Simulation summary

## hydroxylated MgO(111), with 13.1 bridging OH per nm², C atom (in C6H6N; bonded to N and 2 C) of the adsorbed product of the step OH* + aniline → NHPh* + H2O, coverage 1.09 per nm²
PBEsol ΔSCF on r²SCAN+rVV10 geometries results
remark: not checked against measurements; the product may have lower forms
binding-energy shift ΔE_b of the C 1s photoemission peak from that of C bound to N and 2 C in gaseous benzenamine: -2.98 eV

## pristine surface of amorphous InGaZnO₄, C atom (in C6H18N3Si; bonded to 3 H and N; C-N 1.45 Å; one of 5 alike) of reacted SiH(NMe2)3 (split into C6H18N3Si (on O and Zn) and H (on Ga)), adsorbed at a surface density of 0.86 × 10¹⁴ per cm²
HSE06 ΔSCF on r²SCAN+rVV10 geometries results
remark: not checked against measurements; one small patch, and a learned potential made the glass; other products may be lower
C 1s XPS chemical shift vs. gas-phase SiH[N(CH3)2]3 (C bonded to 3 H and N): 0.66 eV

## bare, unpassivated (-111) surface of the monoclinic polymorph of HfO₂, C atom (in C4F5; bonded to 2 C) of reacted hexafluorobutadiene (split into C4F5 (on Hf and O) and F (on Hf)), adsorbed at a surface density of 0.76 × 10¹⁴ per cm²
PBEsol ΔSCF on r²SCAN+rVV10 geometries results
remark: not checked against measurements; other products may be lower
core-level C 1s binding-energy shift (relative to C bonded to 2 C and F in gaseous C4F6): -3.62 eV

## clean Cu(111), C atom (bonded to H, C and S; one of 2 alike) of intact adsorbed thiophene, adsorbed at a surface density of 1.14 × 10¹⁴ per cm²
r²SCAN ΔSCF on r²SCAN+rVV10 geometries results
remark: not checked against measurements
core-level C 1s binding-energy shift (relative to C bonded to H, C and S in gaseous thiophene, after adding the adsorbate-free surface's work function): -1.08 eV
initial-state part of the C 1s shift (relative to C bonded to H, C and S in gaseous thiophene, after adding the adsorbate-free surface's work function): 1.80 eV
final-state (screening) part of the C 1s shift (relative to C bonded to H, C and S in gaseous thiophene, after adding the adsorbate-free surface's work function): -2.88 eV

## SiO₂(101) (α-cristobalite, single SiOH: 4.9 nm⁻²), C atom (in C6H16HfN2; bonded to 3 H and N; one of 2 alike) of the adsorbed product of the step O-Hf(NEtMe)3* + H → O-Hf(NEtMe)2* + HNEtMe (earlier: Hf(NEtMe)4 binds at O-H and loses NEtMe as HNEtMe), adsorbed at a surface density of 0.61 × 10¹⁴ per cm²
PBEsol ΔSCF on r²SCAN+rVV10 geometries results
remark: not checked against measurements; the product may have lower forms
ΔBE(C 1s) relative to C bonded to 3 H and 1 N in Hf(NEtMe)4(g): 0.18 eV

## SiO₂ on the {0001} faces of 4H-SiC (structural model 4), C atom (bonded to 1 H at 1.09 Å and 3 Si at 1.86 to 1.88 Å; 0.8 Å into the 4H-SiC from the interface at the C face (000-1) of 4H-SiC) in a stack
r²SCAN ΔSCF on HSE06 geometries results
remark: atoms' shifts narrowly missed their lab check; one small model of the interface
E_B − ⟨E_B⟩ for C 1s (average taken inside the 4H-SiC): 0.28 eV

## clean Mo(110), C atom (in C4H12NSi; bonded to 3 H and Si; C-Si 1.91 Å) of reacted SiMe3(NMe2) (split into C4H12NSi (on Mo) and CH3 (on Mo)), adsorbed at a surface density of 0.89 × 10¹⁴ per cm²
r²SCAN ΔSCF on r²SCAN+rVV10 geometries results
remark: not checked against measurements; other products may be lower
C 1s core-level shift vs. C bound to 3 H and Si in gas-phase DMATMS after adding the work function of the adsorbate-free surface: -1.05 eV
initial-state C 1s CLS (ref.: C bonded to 3 H and Si in gas-phase DMATMS, work function Φ of the adsorbate-free surface added): 1.76 eV
ΔBE_final(C 1s) (screening term, vs C bonded to 3 H and Si in gas-phase Me3SiNMe2, adsorbate-free surface WF added): -2.81 eV

## clean Ru(0001), C atom (in C10H10ClHf; bonded to H, 2 C and Hf; one of 8 alike) of reacted HfCp2Cl2 (split into C10H10ClHf (on Ru) and Cl (on Ru)), adsorbed at a surface density of 0.99 × 10¹⁴ per cm²
r²SCAN ΔSCF on r²SCAN+rVV10 geometries results
remark: not checked against measurements; other products may be lower; a charge-transfer final state, so the main line may lie higher
core-level C 1s binding-energy shift (relative to C bonded to H, 2 C and Hf in gaseous HfCp2Cl2, after adding the adsorbate-free surface's work function): -0.82 eV
final-state (screening) part of the C 1s shift (relative to C bonded to H, 2 C and Hf in gaseous HfCp2Cl2, after adding the adsorbate-free surface's work function): -2.02 eV

## clean Rh(111), C atom (in C6H14NSi; bonded to 3 H and C; one of 4 alike) of reacted SiH3(NiPr2) (split into C6H14NSi (on Rh) and 3 × H (on Rh)), adsorbed at a surface density of 1.01 × 10¹⁴ per cm²
r²SCAN ΔSCF on r²SCAN+rVV10 geometries results
remark: not checked against measurements; other products may be lower; the hole is probably overscreened in this small cell; a charge-transfer final state, so the main line may lie higher
C 1s binding energy shift with respect to C bound to 3 H and another C in gaseous SiH₃(NiPr₂) (adsorbate-free surface's work function added): -0.48 eV
ΔBE_final-state(C 1s) relative to C bonded to 3 H and C in SiH₃(NiPr₂)(g) after adding Φ of the adsorbate-free surface: -1.43 eV

## amorphous Al2O3 with 7.2 OH per nm², C atom (bonded to 2 H, C and Al; C-C 1.54 Å, C-Al 1.99 Å; one of 2 alike) of intact adsorbed AlEt3, coverage 0.90 per nm²
HSE06 ΔSCF on r²SCAN+rVV10 geometries results
remark: not checked against measurements; one small patch, and a learned potential made the glass; the surface is metastable, as it has a lower form
ΔE_B(C 1s) with C bonded to 2 H, C and Al in gas-phase AlEt3 as zero: -1.52 eV

## clean (10-10)-oriented AlN surface, C atom (bonded to 3 H and N; one of 2 alike) of intact adsorbed SiMe3(NMe2), adsorbed at a surface density of 1.08 × 10¹⁴ per cm²
HSE06 ΔSCF on r²SCAN+rVV10 geometries results
remark: not checked against measurements; at best metastable, as a reacted form is lower
ΔBE(C 1s) vs. C bonded to 3 H and 1 N in Me3SiNMe2(g): -0.21 eV

## clean (100)-oriented TiN surface, C atom (bonded to 2 H, C and Ga) of intact adsorbed GaEt3, adsorbed at a surface density of 0.86 × 10¹⁴ per cm²
PBEsol ΔSCF on r²SCAN+rVV10 geometries results
remark: not checked against measurements; the hole is probably overscreened in this small cell
core-level C 1s binding-energy shift (relative to C bonded to 2 H, C and Ga in gaseous GaEt3, after adding the adsorbate-free surface's work function): -1.98 eV